r2SCAN+rVV10 predicts that trigonal GaAlSe₃ in P-3m1 has a theoretical band gap Eg of 1.41 eV.

DFT-HSE06 predicts that cubic Pr₂Ti₂O₇ (praseodymium titanate) in Fd-3m (remark: 4f levels left out) has a theoretical band gap Eg of 4.45 eV.